First-principles data

Formula & Space group & System & Theory & Remark & Substitutional energy [eV] \\
\hline
In₇As₄Sb₃ & R3 & substitutional Si on the As site (site 2 of 2), 1 in 8 & PET-OMAD-S (machine-learned potential) & - & 1.2 \\
Y₈SiAs₄S₃ & R3̄m & substitutional Bi on the As site (site 1 of 2), 1 in 8 & HSE06 & - & 1.9 \\
Sn₂In₆Au₇ & R3 & substitutional Ge on the Sn site (10-fold site), 1 in 4 & r2SCAN+SOC & doubtful: it includes the strain energy of another functional's geometry & 0.2 \\
ZnCu₂SiS₂Te₂ & C2 & substitutional As on the S site, 1 in 8 & PBEsol & doubtful & 1.2 \\
ZnCoSb & F4̄3m & substitutional Pb on the Sb site, 1 in 8 & rMS-RPBEl & doubtful: it includes the strain energy of another functional's geometry & 1.1 \\
AuPd₂Pt & C2/m & substitutional In on the Au site, 1 in 9 & TM & doubtful: it includes the strain energy of another functional's geometry & -1.4 \\
δ-AuSn & P63/mmc & Cr substituting for Au, 1 in 16 & MACE-MPA-0 (machine-learned potential) & - & 1.0 \\
Mg2CuInS4 & I-42m & Bi substituting for S, 1 in 16 & r2SCAN & - & 3.6 \\